Calculated properties

Q: What does harmonic transition-state theory on RPBE//rev-vdW-DF2 give for N₂O* → N₂* + O* on Mo(110) already carrying 10.7 × 10¹⁴ CO/cm² (simulation cell of 1.12 nm² in the surface plane) (remark: the layer rearranges into a higher form than its reference, and a lower one may exist)?
A: The log10 of the reverse rate constant in s⁻¹ at 300 °C, per site at unit coverages is -9.4.

Task: estimate the harmonic transition-state theory on optB88-vdW//rev-vdW-DF2 result for the reaction HCOOH* → HCO* + OH* on Ir(211) precovered with 1.6 acac per nm² (1.82 nm² cell, acac: acetylacetonate) (remark: the same calculation in rev-vdW-DF2 missed its lab check on clean surfaces' barriers; the layer has a lower arrangement that the search missed; counts from the reactant's rearranged layer; the top may be too high, as its layer is in a higher form than the reactant's; the search may have missed a lower arrangement of the layer).
Answer: log10 of the reverse rate constant in s⁻¹ at 300 °C, per site at unit coverages -1.2